Simulation summary

Formula, Case, Theory, Remark, Shortest bond length Hf-O [Å], Longest bond length Hf-O [Å], Bond length Hf-N (to the adsorbate) [Å]
clean monoclinic HfO2(-111) surface, "surface Hf atom (bonded to 6 O, and to N of the adsorbate; 1.2 Å below the adsorbate-free surface's top heavy atom) beside reacted SiMe2(NMe2)2 (split into C4H12NSi (on Hf and O) and C2H6N (on Hf)), surface coverage 0.76 nm⁻²", r2SCAN+rVV10, other products may be lower, 2.08, 2.40, 2.10